DFT results

Task: estimate the r2SCAN result for an ordered alloy with Te substituting for 1 of 16 Si atoms in Si (silicon) (Fd-3m, cubic) (F-43m Si15Te cell, zero net charge, (111)[11-2] shear deformation with all other strains free to relax).
Answer: interatomic distance of the Si-Si neighbours stretched most by the load at 0% strain in shear 2.325 Å, interatomic distance of the Si-Si neighbours stretched most by the load at 1.4% strain in shear 2.328 Å, interatomic distance of the Si-Si neighbours stretched most by the load at 3.5% strain in shear 2.332 Å, interatomic distance of the Si-Si neighbours stretched most by the load at 7% strain in shear 2.340 Å, interatomic distance of the Si-Si neighbours stretched most by the load at 8.8% strain in shear 2.343 Å and interatomic distance of the Si-Si neighbours stretched most by the load at 10.5% strain in shear 2.346 Å

Q: What does HSE06 give for an In_Ga center in GaSb (gallium antimonide) (Δμi = 0 for all elements, relative to the elemental phases) (remark: an unsure finite-size correction; not checked against measurements)?
A: The E_form (EF at midgap) is 0.26 eV, the equilibrium charge state for a mid-gap Fermi level is 0.00 e and the formation energy at the VBM for charge state 0 is 0.26 eV.

Task: estimate the PBEsol on r2SCAN+rVV10 geometries result for a superlattice of alternating rutile TiO2 and SnO2 layers in the (001) orientation (5 and 1 cation planes in turn, stress-free, space group Cmcm, the ideal rutile cell's axes a ≤ b) (remark: not checked against measurements; the rutile cell can't hold a distortion that may lower it).
Answer: average a-axis dynamical effective charge of titanium 6.07 e, mean titanium dynamical effective charge along the b axis 6.07 e, mean Ti Born charge Z* parallel to the c axis 7.20 e, average a-axis dynamical effective charge of tin 4.63 e, mean tin dynamical effective charge along the b axis 4.63 e and mean Sn Born charge Z* parallel to the c axis 5.54 e

Q: What does rev-vdW-DF2//r2SCAN+rVV10 give for the reaction OH* + aniline → NHPh* + H2O on hydroxylated monoclinic HfO2(-111) slab with a terminal OH density of 2.3 nm⁻² and a bridging OH density of 2.3 nm⁻² (1.31 nm² of surface per supercell) (remark: not checked against measurements)?
A: The adsorbed-product state energy with respect to the isolated reactants is -0.78 eV, the overall reaction energy, separated reactants to separated products is 0.25 eV and the desorption energy E_des of the gas-phase product is 1.03 eV.

Task: estimate the PBEsol ΔSCF on r2SCAN+rVV10 geometries result for a C atom (bonded to 2 H and 2 C; the higher in binding energy of 2 such) of intact adsorbed BuSH on dried a-SiO2 with strained, exposed Si atoms and 1.4 free OH groups per nm² (adsorbate coverage of 0.69 per nm²) (remark: not checked against measurements; one small patch, and a learned potential made the glass; the surface is metastable, as it has a lower form).
Answer: core-level C 1s binding-energy shift (relative to C bonded to 2 H and 2 C in gaseous BuSH, 1.52 and 1.53 Å from its heavy neighbours) 0.49 eV

Q: What does r2SCAN give for an O atom (bonded to 3 Ga; 3.87 Å from the defect) (the higher in shift of 2 such) at an O vacancy holding two H (charge +2; as one H on metal and a hydroxyl; the missing O was bonded to 3 Ga; nearest metals Ga at 1.8 Å, Ga at 1.9 Å, Ga at 2.2 Å, Ga at 3.4 Å and Ga at 3.7 Å) in amorphous Ga-Zn oxide (Ga:Zn = 5:1) (remark: not checked against measurements; a learned potential made the glass; without the cell's charged background, about 0.2 eV higher per unit of positive charge; with the core hole its sign may differ)?
A: The O 1s BE shift (initial state only) vs. mean O BE of the defect-free film is 0.01 eV and the O 1s binding energy shift in the initial-state approximation, relative to the same atom without the defect is 0.28 eV.

Task: estimate the r2SCAN result for an O atom (bonded to 2 Ga and 1 Zn; to 1 In, 2 Ga and 1 Zn without the defect; 3.10 Å from the defect) at interstitial H (charge -1; as a hydroxyl; nearest metals Ga at 2.4 Å, Zn at 2.5 Å, In at 3.1 Å, Ga at 3.4 Å and Zn at 3.7 Å) in amorphous oxide with a metal composition of In:Ga:Zn = 1:3:2 (remark: not checked against measurements; a learned potential made the glass; it may ionize in a larger cell; metals trap two of the electrons, and in HSE06 such forms are almost never as stable as charge +1; without the cell's charged background, about 0.2 eV higher per unit of positive charge; with the core hole its sign may differ).
Answer: O 1s BE shift (initial state only) vs. mean O BE of the defect-free film -0.42 eV and O 1s binding energy shift in the initial-state approximation, relative to the same atom without the defect -0.38 eV

Q: What does LAK ΔSCF on r2SCAN geometries give for an O atom (neighbours Ga at 1.80 Å (which has 4 O), In at 2.09 Å (5 O), In at 2.23 Å (6 O); 2.73 Å from the defect) at an O vacancy holding two H (charge 0; as two H on metals; the missing O was bonded to 2 In and 1 Zn; nearest metals In at 2.0 Å, Zn at 2.1 Å, In at 2.1 Å, Zn at 3.6 Å and Zn at 3.6 Å) in reduced-density amorphous InGaZnO4 (ρ = 5.53 g cm⁻³) (remark: not checked against measurements; a learned potential made the glass)?
A: The O 1s core-level binding energy shift relative to the O average in the defect-free film is -0.28 eV.

Task: estimate the r2SCAN+rVV10 result for La-doped wurtzite GaN with La on 8.33% of cation sites ((0001) film, -2% epitaxial strain, one Ga44La4N48 SQS supercell) (remark: not checked against measurements).
Answer: longitudinal wave velocity along the c axis at constant electric displacement 7.61 km s⁻¹

Q: What does DD-PBE0 on HSE06 geometries give for a V_Al-N_O pair in corundum (alumina) (charge -1, spin 1/2, about C1 symmetry, nucleus: Al with 6 O at 1.84 to 1.96 Å, 2.72 Å from the atom with the most spin)?
A: The ²⁷Al nuclear quadrupole coupling constant (NQCC) is 3.39 MHz and the spin-up minus spin-down electron count in the atom's Voronoi cell is 0.008 electrons.

Q: What does optB88-vdW//r2SCAN+rVV10 give for bis(ethylcyclopentadienyl)ruthenium adsorbed on a full inhibitor layer of acetylacetone (enol) (bound by Hacac → C5H7O2* + ½ H2; 2.5 per nm²) on clean Ru(0001) surface (1.57 nm² of surface per supercell) (remark: not checked against measurements)?
A: The molecular ΔE_ads (negative for binding) is -1.17 eV.

Task: estimate the scalar-relativistic r2SCAN result for an isolated neutral Si–Ta atom pair (energies in the center-of-mass system, collision at zero impact parameter, lowest state found) (remark: not checked against measurements; lacks spin-orbit coupling, which matters here).
Answer: distance of closest approach at 1 eV 1.750 Å, distance of closest approach at 3 eV 1.676 Å, distance of closest approach at 10 eV 1.516 Å, distance of closest approach at 30 eV 1.297 Å and distance of closest approach at 100 eV 1.034 Å

Task: estimate the rev-vdW-DF2 result for Cu(111): cyclo[C(O)CHCHCHCHCHCHCH]* → cyclo[C(O)CCHCHCHCHCHCH]* + H* (remark: not checked against measurements).
Answer: ΔE_rxn (species adsorbed separately) 0.81 eV

Q: What does HSE06 + a hydrogenic model with r2SCAN's band mass give for a P_Ge center in rutile germanium dioxide (P4_2/mnm, tetragonal) (remark: the host's gap may be too narrow; this method missed its lab check)?
A: The (0/+) thermodynamic transition level above the valence band edge is 3.78 eV and the (0/+) thermodynamic transition level below the conduction band edge is 0.02 eV.

Task: estimate the RPBE at r2SCAN's lattice result for Ti on Si's site next to interstitial O in 4H-SiC (P63mc) (4H polytype, charge -2, Cs symmetry).
Answer: average distance between the defect O atom and 3 neighboring Si atoms 1.802 Å

Q: What does optB88-vdW//PBE0-D3(BJ) give for the gas-phase reaction cyclo[CH2CHCHCH2CHCHCHCH] → cyclo[CHCHCHCHCHCHCHCH] + H2 (remark: not checked against measurements)?
A: The enthalpy of reaction at 298 K is 76.4 kJ/mol.